First-principles data

Calculations on a N_{O}-Li_{Zn} pair in InGaZnO₄ (IGZO) (P2/m, no. 10) (ordered cation arrangement, O site bonded to 2 Ga and 2 Zn at 2.03 Å on average, net magnetization 1 μB (q = +1), 0 μB (q = 0)) with r²SCAN (remark: one charge is never the lowest (negative U); the spin is unsure; this method missed its lab check) yield a charge-state transition level (+/0) referenced to the VBM of 0.62 eV and a charge-state transition level (+/0) under the CBM of 1.18 eV.
Calculations on the etch step (*Cl)(*SH)2ZnCl → the surface without it + ZnCl2(g) (ZnCl2 leaving; once the site has reacted with 2 HCl) on clean zincblende ZnS(110) (surface unit cell of 1.22 nm²) with RPBE//r2SCAN+rVV10 (remark: not checked against measurements) yield a ΔEr for forming the separated products of 0.19 eV.
Calculations on the wet-etch step in which H₃PO₄ in water breaks the Ti-O bond of the TiO₂ cluster model Ti(OH)₃-OTi(OH)₃ (4 additional explicit water molecules, 1 M etchant, pathway in which the metal first binds the incoming group) with ωB97M-V/SMD//B3LYP-D4 (remark: this method missed its lab check; includes the metal's uptake of water; the metal may hold too few waters; forms with a further bridge, which can be much lower, were left out) yield a G_rel of the reactant complex (RC) at 25 °C, with the infinitely separated reactants set to zero of -32.8 kJ mol⁻¹, a free energy of the Ti–O bond-forming transition state TS1 relative to the isolated reactants at 25 °C of -21.4 kJ mol⁻¹, a G_rel of the intermediate after coordination of a new non-water ligand to the metal and before bond cleavage (25 °C, reference: separated reactants) of -45.5 kJ mol⁻¹, a ΔG of TS2 vs. separated reactants (Ti–O cleavage, 25 °C) of 0.9 kJ mol⁻¹ and a Gibbs free energy of the product complex relative to the separated reactants at 25 °C of -11.0 kJ mol⁻¹.
Calculations on Be substituting for Ga at the Ga core of an intrinsic (vacancy-type) Frank partial in GaAs (gallium(III) arsenide) (F4̄3m, no. 216) (partial with b = 1/3⟨111⟩ bounding a (111) stacking fault, ξ ∥ ⟨110⟩, lowest-energy core of those found, 1 defect per 16.0 Å of line length) with r²SCAN (remark: this method missed its lab check in Si; includes the potential of a charged line, which depends on the cell) yield a defect–dislocation interaction energy, attraction counted as positive, Fermi energy 0.09 eV above the valence band edge of 0.39 eV and a defect–dislocation interaction energy, attraction counted as positive, Fermi energy 0.85 eV above the valence band edge of 0.13 eV.
With PBEsol on r2SCAN geometries, we obtain for an extra Co atom in amorphous SrTiO3 (charge +3, Fermi level at mid-gap, mean over cells' lowest sites) (remark: not checked against measurements; a learned potential made the glass) a heat of solution relative to bulk Co of 1.57 eV and an E_sol vs. isolated Co atom of -4.25 eV.
With r2SCAN-D4//ωB97X-D3(BJ), we obtain for the gas-phase protolysis Rh(EtCp)(chd) + HCl → Rh(chd)Cl + EtCpH (EtCpH: 1-ethylcyclopentadiene, chd: 1,3-cyclohexadiene) (remark: the same calculation in ωB97M-V missed its lab check on activation energies; the saddle lies below the separated products) an enthalpy of the singlet transition state relative to the separated reactants at 298 K of 62.7 kJ mol⁻¹.
Calculations on V migration by the vacancy mechanism in Ti2AlC (P63/mmc) (starting from V on Al's site and a vacancy of Al, whose lowest pair has V moved to Ti's site) with RPBE on r2SCAN geometries (remark: the same calculation in r2SCAN missed its lab check; an upper bound) yield a diffusion activation energy at constant vacancy concentration of 0.81 eV.
Calculations on an O atom (bonded to 4 Zn at 1.92 to 2.32 Å) in amorphous In-Ga-Zn-O (In:Ga:Zn = 1:3:6) (pristine structure from quench run 8) with r2SCAN with semicore states (remark: such values missed their lab check; a learned potential made the glass) yield a nuclear quadrupole coupling constant C_Q of ¹⁷O of 2.39 MHz.
Calculations on an individual molybdenum atom adsorbed on the (111) surface of silver under an equibiaxial compressive strain of 3% with RPBE (remark: not checked against measurements) yield a lowest-barrier direction's hop activation energy of 0.017 eV.
Calculations on an H atom (of a hydroxyl; nearest O at 0.976 and 2.17 Å; its O has Ga at 1.87 Å (which has 4 O), Ga at 1.96 Å (6 O)) at interstitial H (charge +1; as a hydroxyl; nearest metals Ga at 2.4 Å, Ga at 2.5 Å, In at 3.0 Å, Ga at 3.2 Å and Ga at 3.3 Å) in non-crystalline In-Ga oxide of metal composition In:Ga = 1:2 with LAK on r2SCAN geometries (remark: such values missed their lab check, which had only other elements; a learned potential made the glass; includes a lasting rearrangement of the glass) yield an electric quadrupole coupling constant C_Q of the ²H nucleus of 0.264 MHz and an electric-field-gradient (EFG) asymmetry η of 0.06.
With r²SCAN, we obtain for O at a vacancy of Pt near Pt on Al's site in Pt₂Al₃ (P3̄m1, no. 164) (replacing one 1a Al atom) a displacement of the O atom from the nearest ideal Pt lattice site of 1.29 Å.
With RPBE, we obtain for cluster of 6 Re atoms on Ir(111) (lowest-energy geometry found, no chemical reaction with the support) (remark: the same calculation in r2SCAN+rVV10 missed its lab check) an Eb/n relative to isolated adatoms (positive = attractive) of 0.95 eV, a reaction energy for cluster(N) → cluster(N−1) + isolated adatom, all adsorbed of 1.38 eV, a ΔE per atom relative to bulk metal of 1.21 eV, an Eb = (E_slab + n E_atom − E_cluster/slab)/n of 5.84 eV, a fragmentation energy into adsorbed clusters of 4 and 2 atoms of 2.16 eV and a fragmentation energy into adsorbed clusters of 3 and 3 atoms of 1.70 eV.
Calculations on Ptᵢ migration in Ta₄N₅ (I4/m, no. 87) with r²SCAN (remark: not checked against measurements) yield a migration energy along [001] of 4.16 eV, an upper bound on the 3D migration barrier of 4.26 eV and a solution energy at the highest saddle point, relative to bulk Pt of 8.79 eV.
With r²SCAN, we obtain for the complex formed by a vanadium-for-silicon substitution and a fluorine-for-carbon substitution in 4H-silicon carbide (P6₃mc, no. 186) (ground-state configuration in each charge state) (remark: not checked against measurements) a lowest principal value of the force dipole tensor at defect charge q = -1, Fermi level at the top of the valence band (positive when it dilates the crystal) of -1.5 eV, a middle of the three eigenvalues of the elastic dipole P, charge state q = -1, Fermi level pinned at the VBM, P > 0 for expansion of 6.4 eV and a largest principal value of the elastic dipole tensor in charge state -1 with the Fermi level at the VBM (positive for lattice expansion) of 36.6 eV.
Calculations on C on B's site next to interstitial H in BN (F-43m) (charge 0, C3v symmetry, local vibrational mode: the highest of 2, mainly a stretch of C-H) with RPBE at r2SCAN's lattice (remark: rough, as the stretch pulls hard on its neighbours) yield a harmonic frequency of 2709 cm^-1.
Calculations on a V_{O}-C_{O} pair in monoclinic hafnium dioxide (first O site 4-coordinate by Hf, mean 2.20 Å, second O site 3-coordinate by Hf, mean 2.08 Å, spin-only moments 1 μB (charge -1) and 0 μB (charge -2), charge -2 in a higher-lying local minimum) with DD-r2SCAN (remark: such values missed their lab check) yield a vertical emission energy for radiative capture of an electron by the defect in charge state -1 of 0.15 eV and a vertical photoionisation energy for electron release from charge state -2 of 2.09 eV.